First-principles data

crystal, method, minimum Re distance at the step's foot [Å], Bader partial charge at the base of the step [e], absolute value of the Hirshfeld magnetic moment at the step's foot [Bohr magnetons]
isolated Ir adatom on Re(0001) at an A step (square microfacet), r2SCAN+rVV10, 2.53, -0.64, 0.00